First-principles data

antipolar orthorhombic (Pbca) HfO2 with Sc on 6.25% of the cation sites and compensating vacancies on 1.56% of the O sites, clamped to the polar phase's (001) plane at -1% biaxial strain, in its own lowest orientation, one quasi-random Hf30Sc2O63 cell
functional: r2SCAN+rVV10
effective CN of Sc: 6.3
average length of bonds to Sc: 2.132 Å
effective CN of Hf: 6.8
average length of bonds to Hf: 2.124 Å
effective CN of O: 3.4
average length of bonds to O: 2.123 Å